First-principles data

An indium-for-magnesium substitution (site 3 of 3) in Hf3 Mg5 (P4/mmm) (1-in-20 replacement) was studied in vdW-DF2 (remark: doubtful), where its substitution energy equals -0.03 eV.
In3Se (R-3m) was studied in DFT (r2SCAN), where its density of states within about 0.4 eV of the Fermi level equals 0.360 states/eV per atom.